We ran BEEF-vdW on rev-vdW-DF2 geometries on an ordered monolayer of the phosphonic acid C11H26NO3P (R-PO(OH)2 → RPO3H* + H*, R = 11-aminoundecyl, H* on a surface anion) on clean (10-10) facet of GaN (remark: this kind of calculation missed its lab check; at one density or more, protons moved, so the layer isn't quite the equation's product) and found that its surface density that minimises the energy per adsorbed molecule (2.43, 3.04 and 4.06 compared) is 2.43 molecules/nm². When CoCp(CO)2 adsorbed on Si-terminated CoSi2(111) precovered with 5.4 CH3 per nm² (1.49 nm² cell) is calculated with rev-vdW-DF2 (remark: the surface itself rearranges), the shortest adsorbate-to-substrate Co–Si bond distance is 2.42 Å, the shortest bond from adsorbate Co to surface Co is 2.59 Å, the shortest adsorbate-to-substrate C–Si bond distance is 1.96 Å, the shortest adsorbate-to-substrate C–Co bond distance is 1.84 Å, the shortest adsorbate-to-substrate O–Si bond distance is 1.86 Å and the longest cobalt-carbon bond length in the adsorbate is 2.29 Å. We ran r2SCAN-D4//ωB97X-D3(BJ) on the exchange reaction ScHCl2(g) + SiH4(g) → ScH2Cl(g) + SiH3Cl(g) (remark: not checked against measurements) and found that its enthalpy of reaction at 298 K is 148.0 kJ/mol. When Ta_Al in alpha-aluminum oxide (R-3c) (charge -1, spin 3/2, about C3 symmetry, nucleus: O with 4 Al at 1.85 to 2.00 Å, 3.23 Å from the atom with the most spin, mean of 3 alike) is calculated with r2SCAN on HSE06 geometries (remark: in a test radical the isotropic part was over 25% off the all-electron value), the ¹⁷O isotropic hyperfine coupling constant is -2.19 MHz and the uniaxial hyperfine constant b of the oxygen-17 nucleus (A∥ = a + 2b) is -0.56 MHz. When the reaction Ga(C2H5)3(g) + NH2* → NH(Ga(C2H5)2)* + C2H6(g) (exchange with a surface group; the two bonds swap partners) at a surface Al atom on otherwise clean AlN(10-10) (a neighbouring N bears H, 1.23 nm² cell) is calculated with transition-state theory on rev-vdW-DF2//r2SCAN+rVV10 (remark: not checked against measurements; crowded by its periodic images), the log10(k/s⁻¹) from the adsorbed state at 1100 °C is 7.2, the log10(k/s⁻¹) from the adsorbed state at 1350 °C is 8.2 and the log10(k/s⁻¹) from the adsorbed state at 1600 °C is 8.9. When antipolar orthorhombic (Pbca) Hf0.5Zr0.5O2 with Ca on 6.25% of the cation sites and compensating vacancies on 3.12% of the O sites (clamped to the polar phase's (001) plane at -2% biaxial strain, in its own lowest orientation, one quasi-random Hf15Zr15Ca2O62 cell) is calculated with LDA (remark: not checked against measurements), the relative energy with respect to the ferroelectric Pca2_1 film is -48.1 meV per formula unit. When Fe_Li in ferroelectric lithium niobate (R3c) is calculated with HSE (remark: the carriers may be the host's own; a charge may not be stable; a further charge may be stable; this method missed its lab check), the highest stable charge state is 7 e. We ran r2SCAN with HSE06 band edges on Li_Al in ordered In0.25Al0.75As (P-43m) (an ordered alloy) and found that its highest stable charge state is 0.00 e and its lowest stable charge state is -2 e. When the solute Co on the (111) surface of Pt (Fm-3m) (unreconstructed, with the B step (close-packed, with a triangular microfacet), on the vicinal (332) surface with terraces 12.8 Å wide, one Co per 8.3 Å of step, with Co in place of a top-layer Pt atom at the step's foot) is calculated with GGA-PBEsol (remark: converged only to about 0.04 eV), the work function change relative to the clean surface is 0.07 eV. When a Ga atom (with a share of the trapped electrons; neighbours O at 1.82, 1.87 and 1.99 Å; nearest metal In at 2.71 Å; 1.54 Å from the defect) at an O vacancy (charge 0; the missing O was bonded to 2 In and 1 Ga; nearest metals Ga at 1.5 Å, In at 1.7 Å, In at 2.5 Å, Ga at 2.8 Å and Zn at 3.1 Å) in a-In–Ga–Zn–O with cation ratio In:Ga:Zn = 2:3:1 is calculated with r²SCAN (remark: a learned potential made the glass), the increase in s-electron count within the atomic sphere relative to the same atom without the defect is 0.06. We ran RPBE on rescaled rev-vdW-DF2 geometries on substitutional In on the Ta site 0.6 Å below the N-terminated ε-TaN(10-11) surface (In relaxes off the site) (remark: the same calculation in rev-vdW-DF2 missed its lab check on pure metals) and found that its E_form(In_Ta) with respect to InH3(g) − 3/2 H2(g) and solid Ta is -0.61 eV. When Au migration by the vacancy mechanism in OsAl (Pm-3m) (on Al's site, paired with a vacancy of Al, rich limits set by the pure elements or spontaneous vacancies, ignoring other compounds) is calculated with PBEsol on r2SCAN geometries (remark: the same calculation in r2SCAN missed its lab check; a lower, disordered structure isn't counted; an upper bound; diffusion in real samples may be far faster), the activation energy of diffusion with equilibrium vacancies, Os-rich is 6.04 eV and the activation energy of diffusion with equilibrium vacancies, Al-rich is 6.75 eV. We ran GGA-PBEsol on the band of the O-H stretch of weakly hydrogen-bonded OH bonded to Si (one mode per cell) at the reacting site after the step O-H* + O-MoOCl3* → (O)2MoOCl2* + HCl (earlier: MoOCl4 binds at O-H and loses Cl as HCl) on SiO2 (amorphous, surface OH: 4.1 nm⁻²) (1.5 nm² cell) (remark: such values missed their lab check in r2SCAN+rVV10; one small patch, and a learned potential made the glass; another conformer than in r2SCAN+rVV10; the product may have lower forms) and found that its harmonic normal-mode frequency is 3327 cm⁻¹. When carbon on the oxygen site with added hydrogen near the interface of a-HfO2 on a-InGaZnO4 (3.7 Å into the amorphous InGaZnO4 from interface 2) is calculated with HSE (remark: one site in one model; includes a wider rearrangement of the stack; an unsure charge correction; the passivant doesn't stay bonded at the defect; its depth differs with its charge; not checked against measurements), the binding energy versus interstitial H 5.8 Å into amorphous InGaZnO4, positive if bound, p-type limit with EF at the a-InGaZnO4 VBM is -0.73 eV, the binding energy relative to interstitial H 5.8 Å into amorphous InGaZnO4, bound positive, midgap Fermi level of amorphous InGaZnO4 is -0.73 eV and the EB, positive when bound, relative to interstitial H 5.8 Å deep in amorphous InGaZnO4, EF = E_CBM of amorphous InGaZnO4 is -0.51 eV. We ran DD-PBE0 on HSE06 geometries on N_O–Y_Zr in ordered Hf0.5Zr0.5O2 (Pc) (polar orthorhombic phase, Hf and Zr in alternate (001) planes, charge +1, spin 1/2, on the O site with 2 Hf and 1 Zr at a mean 2.11 Å, about C1 symmetry, nucleus: Hf with 6 O at 2.01 to 2.20 Å and 1 N at 2.16 Å, 2.16 Å from the atom with the most spin) and found that its integrated spin magnetization in the atom's Voronoi volume is -0.011 electrons. We ran HISS on an O vacancy with added H near the interface of amorphous HfO2 on amorphous Al2O3 (5.5 Å into the amorphous HfO2 from interface 1) (remark: one site in one model; the passivant doesn't stay bonded at the defect; includes a wider rearrangement of the stack; an unsure charge correction; the same calculation in HSE06 missed its lab check) and found that its defect level (+3/+1) above EV of a-HfO2 is 3.81 eV. When the reaction 13/3 Al(CH3CH(CH2)CH3)3(g) + [RuCl2(CO)3]2(g) → Ru2Al3(s) + 4/3 AlCl3(g) + 13 CH3C(CH2)CH3(g) + 6 CO(g) + 13/2 H2(g) is calculated with r2SCAN+rVV10//rev-vdW-DF2 (remark: this method missed its lab check, putting depositions too far uphill), the reaction energy (electronic) is 9.14 eV, the ΔG_rxn (200 °C, each gas at 1 bar) is -8.18 eV, the ΔG_rxn (300 °C, each gas at 1 bar) is -11.31 eV and the ΔG_rxn (400 °C, each gas at 1 bar) is -14.42 eV. When an O atom (bonded to 2 Ga and 1 Zn; 2.85 Å from the defect) at an O vacancy holding one H (charge -1; as H on metal; the missing O was bonded to 1 In and 2 Ga; nearest metals In at 1.7 Å, Ga at 1.9 Å, Ga at 1.9 Å, Ga at 3.2 Å and Ga at 3.6 Å) in a-In–Ga–Zn–O with cation ratio In:Ga:Zn = 1:4:1 is calculated with LAK on r2SCAN geometries (remark: such values missed their lab check; a learned potential made the glass; metals trap two of the electrons, and in HSE06 such forms are almost never as stable as charge +1; the sign means little, as η is near 1), the nuclear quadrupole coupling constant C_Q of ¹⁷O is 4.61 MHz. We ran rev-vdW-DF2 on an ordered monolayer of the phosphonic acid C2H7O3P (R-PO(OH)2 → RPO3H* + H*, R = ethyl, H* on a surface anion) on uncovered (110) surface of TiO2 with the rutile structure (3.49 molecules per nm², 2 per cell) (remark: sensitive to the slab's thickness; protons moved, so the layer isn't quite the equation's product) and found that its number of adsorbate–surface bonds averaged over the molecules is 1.5 per molecule and its average O–Ti bond length (molecule–surface) is 2.08 Å. We ran r2SCAN+rVV10 on initially bare Si(100), with buckled dimers (p(2×2)), after adsorbing 13.5 S per nm² (1.18 nm² cell) (remark: a rebuilt layer, which a real surface needn't reach) and found that its pre-modification mean Bader charge, lifted surface Si bonded to 4 added S is -0.02 e and its mean Bader charge after the modification, lifted surface Si bonded to 4 S of the added atoms is 2.71 e. We ran HSE on Al_In–Al_In in bixbyite indium(III) oxide (Ia-3) (charge +1, spin 1/2, on the In site with 6 O at a mean 2.18 Å and the In site with 6 O at a mean 2.19 Å, about C1 symmetry, nucleus: O with 1 Al at 1.88 Å and 2 In at 2.32 to 2.34 Å, with the most spin) and found that its ¹⁷O principal hyperfine coupling constant (smallest in magnitude) is 69.3 MHz, its ¹⁷O HFC principal value Aii (second largest in magnitude) is 70.0 MHz, its ¹⁷O A-tensor eigenvalue of largest magnitude is -262 MHz and its core contribution to the ¹⁷O Fermi contact term is 95.5 MHz. We ran r2SCAN on HSE06 geometries on B_Si–N_O in sinoite (disilicon dinitride oxide) (charge -1, spin 1/2, about C1 symmetry, nucleus: Si with 1 O at 1.63 Å and 3 N at 1.70 to 1.75 Å, 3.93 Å from the atom with the most spin) and found that its integrated spin magnetization in the atom's Voronoi volume is 0.005 electrons. We ran rev-vdW-DF2//r2SCAN+rVV10 on the reaction AsH2* → AsH* + H* (decomposition of an adsorbed fragment; the group's H moves to a surface P atom that is three or more bonds from its site) at two bonded surface atoms (In-AsH2 and P-H) on otherwise clean (110)-oriented InP surface (1.47 nm² cell) (remark: not checked against measurements) and found that its ΔE_rxn is 0.50 eV. When Sn_Hf–Ta_Hf in baddeleyite-type hafnia (net spin 1 μB at charge 0 and 0 μB at charge -1) is calculated with r²SCAN (remark: one charge is never the lowest (negative U); from an extrapolated curve; such barriers missed their lab check, and real ones can be far lower), the classical activation energy for electron capture at charge 0, from the CC diagram is 0.00 eV.